Simulation summary

At the PET-OMat-S (machine-learned potential) level, tetragonal Ni-Hg-Al compound Ni3HgAl2 (P4/mmm) shows a bulk modulus of 138 GPa.
According to DFT (PBEsol), o-MAX TiMo2AlC2 has a bulk modulus of 234 GPa.
According to r²SCAN+rVV10, monoclinic Br2 Hg1 Pb2 S2 (C2/m) has a bulk modulus of 25 GPa.
At the DFT (PBEsol) level, orthorhombic Pt-Pd-Cu compound PtPd4Cu3 (Pmmm) shows a bulk modulus of 200 GPa.